DFT results

[r2SCAN+rVV10//rev-vdW-DF2] reaction TiCpCl3* → TiCl3* + (Cp)* on Si/Ti-terminated C54-TiSi2(131) (axes a < b < c) (remark: this method puts whole depositions too far uphill): reaction energy E_rxn, non-interacting separate adsorbates = -1.63 eV
[ωB97M-V/SMD//B3LYP-D4] H3O⁺-mediated Sc–O bond hydrolysis in ScF2(H2O)–OSc(OH)2(H2O) (Sc2O3 cluster model) in aqueous solution, microsolvated by 3 additional H2O, c(etchant) = 1 mol/L, bond hydrolysis (remark: this method missed its lab check; the metal has fewer neighbors than in many solids, so may react far more easily than its film; the metal may hold too few waters; ωB97M-V's barriers on metals are below measured ones; forms with a further bridge, which can be much lower, were left out): ΔG‡ component at 25 °C from the electronic energy in vacuum = 29.4 kJ mol⁻¹, implicit solvation term in ΔG‡ (25 °C) = 22.9 kJ mol⁻¹, contribution of the zero-point energy change to the free energy of activation at 25 °C = -2.7 kJ mol⁻¹, thermal enthalpy term ΔH‡_therm of the Gibbs energy of activation at 25 °C = -2.0 kJ mol⁻¹, activation entropy term −TΔS‡ at 25 °C = 2.9 kJ mol⁻¹
[RPBE] Au adatom on bare RuAl(110) (remark: the same calculation in r2SCAN+rVV10 missed its lab check on metal adatoms): Eb of the adatom relative to the free atom (negative = bound) = -2.683 eV
[r2SCAN on r2SCAN+rVV10 geometries] clean Au(111) surface, surface Au atom (bonded to 9 Au, and to C of the adsorbate; 0.2 Å above the adsorbate-free surface's top heavy atom) beside the adsorbed product of the step AlMe3 → AlMe2* + Me*, 0.86 nm⁻² coverage (remark: the real surface's full reconstruction is left out; the product may have lower forms): ground-state partial charge on Au from Bader analysis = 0.05 e, Au Bader charge (core-hole state, incl. hole charge) = 0.36 e